Calculated properties

crystal, symmetry, method, remark, result
Pb2STe, Pmc21, DFT (PBEsol), -, crystallographic density Dx 6.569 g cm⁻³; mean distance to the closest neighbouring atom 2.870 Å; unit cell dimension a 4.717 Å; b lattice parameter 9.681 Å; c lattice constant 6.356 Å; mean bond length between the Pb site and its 4 nearest neighbours 2.993 Å
ReNb2S3Se3, P3m1, r2SCAN+D3(BJ), -, crystallographic density Dx 6.552 g cm⁻³; mean distance to the closest neighbouring atom 2.487 Å; unit cell dimension a 3.392 Å; c lattice constant 17.93 Å; mean bond length between the Re site and its 6 nearest neighbours 2.466 Å
V3Ni2, C2/c, r2SCAN meta-GGA, -, crystallographic density Dx 7.467 g cm⁻³; mean distance to the closest neighbouring atom 2.468 Å; unit cell dimension a 8.697 Å; b lattice parameter 4.600 Å; c lattice constant 6.525 Å; lattice angle β of the conventional cell 112.9 deg
NaTaF6, P42/mcm, DFT (PBEsol), -, crystallographic density Dx 4.665 g cm⁻³; mean distance to the closest neighbouring atom 1.963 Å; unit cell dimension a 4.934 Å; c lattice constant 9.296 Å
orthorhombic Ti₄Mn₃Ru, "Pmmm, No. 47", r2SCAN meta-GGA, doubtful, crystallographic density Dx 6.739 g cm⁻³; mean distance to the closest neighbouring atom 2.618 Å; unit cell dimension a 3.048 Å; b lattice parameter 4.287 Å; c lattice constant 8.624 Å; average first-shell bond length around the Ti site 2.782 Å
monoclinic Pb₃Hg₃SeTe₅, "Cm, No. 8", DFT (PBEsol), -, crystallographic density Dx 7.787 g cm⁻³; mean distance to the closest neighbouring atom 2.846 Å; unit cell dimension a 17.00 Å; b lattice parameter 4.551 Å; c lattice constant 11.14 Å; lattice angle β of the conventional cell 106.1 deg
rhombohedral In₄Al₃As₄Sb₃, "R3m, No. 160", r2SCAN meta-GGA, -, crystallographic density Dx 4.960 g cm⁻³; mean distance to the closest neighbouring atom 2.590 Å; unit cell dimension a 4.336 Å; c lattice constant 74.35 Å; mean bond length between the As site and its 4 nearest neighbours 2.616 Å
cubic Cr₆NiPt, "Pm3̄, No. 200", r2SCAN meta-GGA, -, crystallographic density Dx 9.893 g cm⁻³; mean distance to the closest neighbouring atom 2.194 Å; unit cell dimension a 4.562 Å; mean bond length between the Cr site and its 14 nearest neighbours 2.654 Å